Computed values

r²SCAN predicts that Ti2W3As4 [Cm, no. 8] has a resistivity × MFP, worst axis of 44.1 ×10⁻¹⁶ Ω m².
r²SCAN gives BaAg4In4 [P4_2/nmc, no. 137] a resistivity × MFP, worst axis of 23.5 ×10⁻¹⁶ Ω m².
r²SCAN predicts that Ti6ZnIn5 [Cmmm, no. 65] has a resistivity × MFP, worst axis of 59.5 ×10⁻¹⁶ Ω m² and a spin polarization of the current of -22 %.
r²SCAN gives SrCaNi2P2 [P-3m1] a resistivity × MFP, worst axis of 215 ×10⁻¹⁶ Ω m².
r²SCAN gives β-V2H [C2/m, no. 12] a resistivity × MFP, worst axis of 9.12 ×10⁻¹⁶ Ω m².
r²SCAN predicts that Sc2Mg2Ni3 [R-3m, no. 166] has a resistivity × MFP, worst axis of 18.0 ×10⁻¹⁶ Ω m².
r²SCAN gives Nb5Ir4Ga [P4/mmm, no. 123] a resistivity × MFP, worst axis of 13.6 ×10⁻¹⁶ Ω m².
r²SCAN gives Ti6FeIn2 [Amm2] a resistivity × MFP, worst axis of 65.9 ×10⁻¹⁶ Ω m².
r²SCAN predicts that Pd5Se [C2/m, no. 12] has a resistivity × MFP, worst axis of 14.2 ×10⁻¹⁶ Ω m².
r²SCAN gives Cu4Au2Zn [I4/mmm, no. 139] a resistivity × MFP, worst axis of 13.9 ×10⁻¹⁶ Ω m².
r²SCAN predicts that PaCo3P [I4mm, no. 107] has a resistivity × MFP, worst axis of 65.4 ×10⁻¹⁶ Ω m².
r²SCAN predicts that Ti3VPd [Ima2, no. 46] has a resistivity × MFP, worst axis of 38.8 ×10⁻¹⁶ Ω m² and a spin polarization of the current of 50 %.
r²SCAN predicts that Pd4Ag2Au5 [P-1, no. 2] has a resistivity × MFP, worst axis of 15.1 ×10⁻¹⁶ Ω m².
r²SCAN gives Pd6Au2Sb [C2/m, no. 12] a resistivity × MFP, worst axis of 16.8 ×10⁻¹⁶ Ω m².
r²SCAN gives Mn7PtN2 [P4/mmm] a resistivity × MFP, worst axis of 408 ×10⁻¹⁶ Ω m².
r²SCAN predicts that Ca2Au5Sn [I4mm, no. 107] has a resistivity × MFP, worst axis of 21.4 ×10⁻¹⁶ Ω m².
r²SCAN gives PdSe2 [C2/m, no. 12] a resistivity × MFP, worst axis of 32.5 ×10⁻¹⁶ Ω m².
r²SCAN predicts that V4AuC2As [P-6m2] has a resistivity × MFP, worst axis of 18.3 ×10⁻¹⁶ Ω m² and a spin polarization of the current of -1 %.
r²SCAN predicts that Y3Ni8Pd [R3m, no. 160] has a resistivity × MFP, worst axis of 20.0 ×10⁻¹⁶ Ω m² and a spin polarization of the current of 8 %.
r²SCAN predicts that Au2Al2Sn [P6_3/mmc, no. 194] has a resistivity × MFP, worst axis of 39.2 ×10⁻¹⁶ Ω m².
r²SCAN predicts that Sr5Bi3O12 [P-1, no. 2] has a resistivity × MFP, worst axis of 928 ×10⁻¹⁶ Ω m².
r2SCAN+rVV10 gives Ag3Te2Cl2 [C2/m, no. 12] a resistivity × MFP, worst axis of 85.6 ×10⁻¹⁶ Ω m².
r²SCAN predicts that Zr2NiP [P2_1/m, no. 11] has a resistivity × MFP, worst axis of 38.4 ×10⁻¹⁶ Ω m².
r²SCAN gives Y2Mn3RuGe4 [P-4m2, no. 115] a resistivity × MFP, worst axis of 117 ×10⁻¹⁶ Ω m² and a spin polarization of the current of -33 %.
r²SCAN predicts that SrPd2In3 [Cmcm, no. 63] has a resistivity × MFP, worst axis of 23.4 ×10⁻¹⁶ Ω m².
r²SCAN predicts that Nb2RhPt [P4/mmm, no. 123] has a resistivity × MFP, worst axis of 7.07 ×10⁻¹⁶ Ω m².
r²SCAN gives NaAuGe [Imm2, no. 44] a resistivity × MFP, worst axis of 36.8 ×10⁻¹⁶ Ω m².
r²SCAN predicts that BaRhGa6 [P4/mmm] has a resistivity × MFP, worst axis of 28.7 ×10⁻¹⁶ Ω m².
r²SCAN gives TiTaW6 [P4/mmm, no. 123] a resistivity × MFP, worst axis of 8.74 ×10⁻¹⁶ Ω m².
r²SCAN predicts that Sr3Ag2Ga4 [C2/m, no. 12] has a resistivity × MFP, worst axis of 37.2 ×10⁻¹⁶ Ω m².
r²SCAN gives Y3Zn4Ga4 [Immm] a resistivity × MFP, worst axis of 43.3 ×10⁻¹⁶ Ω m².
r²SCAN predicts that Y2Pt4Al3Sn [P-4m2, no. 115] has a resistivity × MFP, worst axis of 68.0 ×10⁻¹⁶ Ω m².